Simulation summary

formula, system, theory, remark, Ge 2p core-level binding energy shift relative to substitutional Ge on the Al site in charge state +1 [eV], initial-state Ge 2p binding-energy shift with respect to the Ge_Al defect with charge +1 [eV], core-hole screening contribution to the Ge 2p binding-energy shift with respect to substitutional Ge_Al with charge +1 [eV]
aluminum nitride, "germanium–hafnium complex (GeAl–HfAl), charge 0, atom: Ge with 3 N at 1.97 to 1.98 Å, part of the defect", r2SCAN ΔSCF, such values missed their lab check, -1.80, -1.53, -0.27